Calculated properties

| Crystal | Space group | Case | Theory | Binding energy for single-P insertion [eV] | Volume occupied by a single inserted P atom [Å3] | Change in total magnetic moment of the cell on adding one P atom [μ_B] |
|---|---|---|---|---|---|---|
| Ti4Ge3Si | P21/m | interstitial P | r2SCAN | -2.58 | 19.4 | 0.00 |